DFT results

Within derived from a search for surface states (r2SCAN), benitoite-type BaSi4O9 is found to have a fraction of the bulk semilocal band gap retained at the surface of 82 %.
Within r2SCAN, orthorhombic Ta2SnO6 in Pnma is found to have a mass density of 7.84 g/cm3, an energy relative to the most stable decomposition products of 58 meV per atom and a cohesive energy Ec of 6.71 eV/atom.
Within r2SCAN, the (010) facet of monoclinic FeThGe2 in P2_1/m is found to have a surface energy of 0.98 J/m2.
Within r2SCAN, trigonal TiAlAsO6 in P321 is found to have a calculated energy band gap of 2.78 eV.